DFT results

Within transition-state theory on r2SCAN+rVV10 (no better than guessing on published processes), the initial uptake of trimethylindium after the inhibitor aniline (100 Pa; a layer with a one-molecule gap in each cell wherever it stays) on bare Mo(110) vs. a-SiO2 (4.1 OH/nm²) (at 10 Pa precursor) (remark: this method missed its lab check on sticking probabilities; first steps on ideal surfaces, not a film's selectivity; one patch of a glass that a learned potential made; the slab has a lower form; this approach missed its lab check on selectivity; uptake on Mo(110) may be too high) is found to have a base-10 logarithm of the uptake rate on Mo(110) relative to SiO2 at 150 °C of 0.0, a base-10 logarithm of the uptake rate on Mo(110) relative to SiO2 at 250 °C of 0.1 and a base-10 logarithm of the uptake rate on Mo(110) relative to SiO2 at 350 °C of 0.4.